Calculated properties

## O-precovered Ru(0001) (0.25 ML, hcp sites, 2×2), C atom (bonded to H and 2 C; one of 4 alike) of intact adsorbed benzotriazole, coverage 0.99 × 10¹⁴ cm⁻²
PBEsol ΔSCF on r2SCAN+rVV10 geometries results
remark: its lab check passed, but had no case like this
C 1s binding energy (referenced to the Fermi level, calibrated to one measured line): 284.02 eV

## bare (110)-oriented molybdenum surface, C atom (bonded to 3 H and Al; one of 2 alike) of intact adsorbed AlMe2Cl, coverage 0.89 × 10¹⁴ cm⁻²
PBEsol ΔSCF on r2SCAN+rVV10 geometries results
remark: its lab check passed, but had no case like this; at best metastable, as a reacted form is lower
C 1s binding energy (referenced to the Fermi level, calibrated to one measured line): 283.55 eV

## clean monoclinic ZrO₂(1̄11) surface, C atom (bonded to 3 H and N; one of 4 alike) of intact adsorbed SiMe2(NMe2)2, coverage 0.75 × 10¹⁴ cm⁻²
PBEsol ΔSCF on r2SCAN+rVV10 geometries results
remark: its lab check passed, but had no case like this
C 1s binding energy (referenced to the vacuum level of the adsorbate-free surface, calibrated to one measured line): 290.95 eV

## hydroxylated α-cristobalite SiO₂(101) (single silanols, 4.9 OH/nm²), C atom (in C2H5Cl2HfO2; bonded to 2 H, O and C; one of 2 alike) of the adsorbed product of the step O-HfCl3* + glycol → O-HfCl2(OCH2CH2OH)* + HCl (earlier: HfCl4 binds at O-H and loses Cl as HCl), coverage 0.61 × 10¹⁴ cm⁻²
PBEsol ΔSCF on r2SCAN+rVV10 geometries results
remark: its lab check passed, but had no case like this; the product may have lower forms
C 1s binding energy (referenced to the vacuum level of the adsorbate-free surface, calibrated to one measured line): 292.50 eV

## bare Si(100) in the p(2×2) buckled-dimer reconstruction, C atom (in C4H10Ga; bonded to 2 H, C and Ga; one of 2 alike) of reacted GaEt3 (split into C4H10Ga (on Si) and C2H5 (on Si)), coverage 0.85 × 10¹⁴ cm⁻²
HSE06 ΔSCF on r2SCAN+rVV10 geometries results
remark: its lab check passed, but had no case like this; other products may be lower
C 1s binding energy (referenced to the vacuum level of the adsorbate-free surface, calibrated to one measured line): 288.74 eV

## amorphous HfO2 with 6.7 OH per nm², C atom (bonded to 3 H and Si; one of 3 alike) of intact adsorbed SiMe3Cl, coverage 0.84 per nm²
r2SCAN ΔSCF on r2SCAN+rVV10 geometries results
remark: its lab check passed, but had no case like this; one small patch, and a learned potential made the glass
C 1s binding energy (referenced to the vacuum level of the adsorbate-free surface, calibrated to one measured line): 289.20 eV

## (0001)-oriented α-Al₂O₃ with its surface hydroxylated to 15.3 bridging OH per nm², C atom (in C4H12NSi; bonded to 3 H and Si; one of 2 alike) of the adsorbed product of the step O-H* + SiMe2(NMe2)2 → O-SiMe2(NMe2)* + HNMe2, coverage 0.73 × 10¹⁴ cm⁻²
r2SCAN ΔSCF on r2SCAN+rVV10 geometries results
remark: its lab check passed, but had no case like this; the product may have lower forms
C 1s binding energy (referenced to the vacuum level of the adsorbate-free surface, calibrated to one measured line): 288.66 eV

## pristine surface of amorphous InGaZnO₄, C atom (bonded to 2 H, O and C; C-O 1.41 Å, C-C 1.51 Å; one of 3 alike) of intact adsorbed Si(OEt)4, coverage 0.86 × 10¹⁴ cm⁻²
PBEsol ΔSCF on r2SCAN+rVV10 geometries results
remark: its lab check passed, but had no case like this; one small patch, and a learned potential made the glass; at best metastable, as a reacted form is lower
C 1s binding energy (referenced to the vacuum level of the adsorbate-free surface, calibrated to one measured line): 291.85 eV

## amorphous Si3N4 with 4.3 NH2 and 4.3 NH per nm², C atom (in C3H9Si; bonded to 3 H and Si; one of 3 alike) of reacted SiHMe3 (split into C3H9Si (on N) and H (on Si)), coverage 0.86 per nm²
HSE06 ΔSCF on r2SCAN+rVV10 geometries results
remark: its lab check passed, but had no case like this; one small patch, and a learned potential made the glass; the surface is metastable, as it has a lower form; other products may be lower
C 1s binding energy (referenced to the vacuum level of the adsorbate-free surface, calibrated to one measured line): 288.64 eV

## clean AlN(101̄0), C atom (in CH3; bonded to 3 H, and to Al of the surface) of reacted AlMe3 (split into C2H6Al (on Al and N) and CH3 (on Al)), coverage 1.08 × 10¹⁴ cm⁻²
r2SCAN ΔSCF on r2SCAN+rVV10 geometries results
remark: its lab check passed, but had no case like this; other products may be lower
C 1s binding energy (referenced to the vacuum level of the adsorbate-free surface, calibrated to one measured line): 287.76 eV

## (0001) face of wurtzite-structure ZnO after hydroxylation, carrying 5.6 OH bridges per nm², C atom (bonded to 3 H and O) of intact adsorbed MeOH, coverage 0.92 × 10¹⁴ cm⁻²
r2SCAN ΔSCF on r2SCAN+rVV10 geometries results
remark: the slab has an unscreened polarization field; the slab's own field lowers the top's lines by roughly 0.2 eV against the substrate's; a bond of the surface opens
C 1s binding energy (referenced to the vacuum level of the adsorbate-free surface, calibrated to one measured line): 290.26 eV

## Ir(111), with a quarter layer of O in fcc hollows (2×2), C atom (bonded to 3 H and C; one of 2 alike) of intact adsorbed iPrOH, coverage 0.98 per nm²
RPBE ΔSCF on r2SCAN+rVV10 geometries results
remark: the hole is probably overscreened in this small cell
C 1s binding energy (referenced to the Fermi level, calibrated to one measured line): 284.97 eV